DFT results

cubic SiSe<sub>2</sub> (Pa-3, cubic), at the lattice parameters of SiS<sub>2</sub>
functional: DFT (PBEsol)
mean NN distance: 2.330 Å
mean bond length between the Se site and its 3 nearest neighbours: 2.330 Å

SnSe, sheet
functional: DFT (PBE)
mean NN distance: 2.715 Å
geometric thickness (center to center of the outermost atoms): 2.716 Å
a: 4.308 Å
mean bond length between the Sn site and its 5 nearest neighbours: 2.980 Å

tetragonal CuIn<sub>5</sub>Se<sub>8</sub> (P-42m, tetragonal), under biaxial strain of +2% in the (001) plane, other dimensions fixed
functional: DFT (PBEsol)
mean NN distance: 2.537 Å
minimum first-shell coordination distance d<sub>min</sub> of Cu: 2.422 Å
distance from copper to the furthest atom in its first coordination sphere: 2.422 Å

cubic Ag<sub>2</sub>O (Fm-3m, cubic), at the lattice parameters of Na<sub>2</sub>O
functional: DFT (PBEsol)
mean NN distance: 2.394 Å
mean bond length between the Ag site and its 4 nearest neighbours: 2.394 Å

trigonal HfZrMo<sub>4</sub>N<sub>6</sub> (P3m1, trigonal), under biaxial strain of +1.6% in the (0001) plane, other dimensions fixed
functional: DFT (PBE)
mean NN distance: 2.227 Å
minimum first-shell coordination distance d<sub>min</sub> of Mo: 2.202 Å
distance from molybdenum to the furthest atom in its first coordination sphere: 2.239 Å

PtPI, sheet, +1% equibiaxial in-plane strain
functional: DFT (PBEsol)
mean NN distance: 2.541 Å
geometric thickness (center to center of the outermost atoms): 2.995 Å
minimum first-shell coordination distance d<sub>min</sub> of I: 2.793 Å
distance from iodine to the furthest atom in its first coordination sphere: 2.793 Å

ZrS2, sheet, -1.5% biaxial strain in its plane
functional: DFT (r2SCAN)
mean NN distance: 2.558 Å
geometric thickness (center to center of the outermost atoms): 2.923 Å
minimum first-shell coordination distance d<sub>min</sub> of Zr: 2.558 Å
distance from zirconium to the furthest atom in its first coordination sphere: 2.558 Å

MoCr2Ge6 (C222), on the lattice of MoCr2Si6
functional: DFT (PBE)
mean NN distance: 2.485 Å
mean bond length between the Ge site and its 10 nearest neighbours: 2.559 Å

trigonal Ge<sub>3</sub>S<sub>5</sub>Se (P3m1, trigonal), at the lattice parameters of Sn<sub>3</sub>S<sub>5</sub>Se
functional: PBE+D3(BJ)
mean NN distance: 2.526 Å
mean bond length between the Ge site and its 6 nearest neighbours: 2.530 Å

orthorhombic AuI (Cmcm, orthorhombic), at the lattice parameters of InI
functional: DFT (r2SCAN)
remark: doubtful
mean NN distance: 2.610 Å
mean bond length between the Au site and its 9 nearest neighbours: 3.626 Å

RuCoPdSi6 (I4mm), +3.6% biaxial strain in the (110) plane, other dimensions held
functional: DFT (PBE)
mean NN distance: 2.434 Å
minimum first-shell coordination distance d<sub>min</sub> of Ru: 2.482 Å
distance from ruthenium to the furthest atom in its first coordination sphere: 2.530 Å

monoclinic In<sub>2</sub>GaAlAs<sub>4</sub> (Cm, monoclinic), sheared by +1.5% between the [100] and [010] axes
functional: DFT (PBE)
mean NN distance: 2.532 Å
minimum first-shell coordination distance d<sub>min</sub> of In: 2.646 Å
distance from indium to the furthest atom in its first coordination sphere: 2.679 Å

trigonal SnMoS<sub>2</sub>Se<sub>2</sub> (P3m1, trigonal), under biaxial strain of +1.5% in the (0001) plane, other dimensions fixed
functional: r²SCAN+rVV10
mean NN distance: 2.574 Å
minimum first-shell coordination distance d<sub>min</sub> of S: 2.485 Å
distance from sulfur to the furthest atom in its first coordination sphere: 2.589 Å

monoclinic InSc<sub>2</sub>BN<sub>4</sub> (Cm, monoclinic), at the lattice parameters of InGa<sub>2</sub>BN<sub>4</sub>
functional: DFT (PBE)
mean NN distance: 1.790 Å
mean bond length between the Sc site and its 4 nearest neighbours: 2.035 Å

tetragonal Ti<sub>7</sub>Ag<sub>3</sub>Al<sub>4</sub> (P4mm, tetragonal), at the lattice parameters of Ti<sub>7</sub>Cu<sub>3</sub>Al<sub>4</sub>
functional: DFT (PBE)
mean NN distance: 2.758 Å
mean bond length between the Ag site and its 12 nearest neighbours: 2.825 Å

C, sheet, +3.2% equibiaxial in-plane strain
functional: DFT (PBEsol)
mean NN distance: 1.467 Å
geometric thickness (center to center of the outermost atoms): 0.000 Å
minimum first-shell coordination distance d<sub>min</sub> of C: 1.467 Å
distance from carbon to the furthest atom in its first coordination sphere: 1.467 Å

Eu3PBi (P-6m2), on the lattice of Ba3PBi
functional: DFT (PBE)
mean NN distance: 3.207 Å
Eu-site bond distance averaged over the first neighbor shell: 3.102 Å

monoclinic In<sub>2</sub>HfGeO<sub>7</sub> (Cm, monoclinic), at the lattice parameters of In<sub>2</sub>HfSiO<sub>7</sub>
functional: DFT (PBEsol)
mean NN distance: 1.874 Å
mean bond length between the Ge site and its 4 nearest neighbours: 1.755 Å

HfReS2Se2 (P-6m2), on the lattice of MoReS2Se2
functional: PBE+D3(BJ)
mean NN distance: 2.499 Å
mean bond length between the Hf site and its 6 nearest neighbours: 2.609 Å

szomolnokite (H<sub>2</sub>FeSO<sub>5</sub>), sheared by +2.25% between the [100] and [010] axes
functional: DFT (r2SCAN)
remark: not the ground state
mean NN distance: 1.375 Å
minimum first-shell coordination distance d<sub>min</sub> of O: 0.986 Å
distance from oxygen to the furthest atom in its first coordination sphere: 1.770 Å

InBiSb<sub>4</sub>Se<sub>6</sub>Te<sub>3</sub>, sheet, +4.8% equibiaxial in-plane strain
functional: DFT (PBEsol)
mean NN distance: 2.791 Å
geometric thickness (center to center of the outermost atoms): 6.938 Å
minimum first-shell coordination distance d<sub>min</sub> of In: 2.657 Å
distance from indium to the furthest atom in its first coordination sphere: 2.704 Å

KTi₂CP (P4mm, no. 99), -2.25% biaxial strain in the (110) plane, other dimensions held
functional: DFT (PBEsol)
mean NN distance: 2.280 Å
minimum first-shell coordination distance d<sub>min</sub> of C: 2.062 Å
distance from carbon to the furthest atom in its first coordination sphere: 2.062 Å

trigonal Ba<sub>3</sub>ZrHf<sub>2</sub>O<sub>9</sub> (P-3m1, trigonal), at the lattice parameters of Ba<sub>3</sub>ZrTi<sub>2</sub>O<sub>9</sub>
functional: DFT (PBEsol)
mean NN distance: 2.189 Å
mean bond length between the Hf site and its 6 nearest neighbours: 2.019 Å

orthorhombic ZrTiSi<sub>4</sub> (F222, orthorhombic), [001] axis strained by +3%, remaining dimensions unchanged
functional: DFT (PBEsol)
mean NN distance: 2.641 Å
minimum first-shell coordination distance d<sub>min</sub> of Ti: 2.672 Å
distance from titanium to the furthest atom in its first coordination sphere: 2.885 Å